Calculated properties

When the initial uptake of (2,4-dimethylpentadienyl)(ethylcyclopentadienyl)ruthenium after the inhibitor ethanol (100 Pa; a full layer wherever it stays) on bare TiN(100) versus amorphous SiO2 with 4.1 OH per nm² (precursor at 10 Pa) is calculated with transition-state theory on optB88-vdW//r2SCAN+rVV10 (no better than guessing on published processes) (remark: r2SCAN+rVV10 missed its lab check on sticking probabilities; first steps on ideal surfaces, not a film's selectivity; one patch of a glass that a learned potential made; the slab has a lower form; this approach missed its lab check on selectivity; uptake on SiO2 is rough; uptake on TiN(100) is rough), the log₁₀ of the uptake-rate ratio of TiN(100) to SiO₂ at 250 °C is -56.3 and the log₁₀ of the uptake-rate ratio of TiN(100) to SiO₂ at 350 °C is -48.2.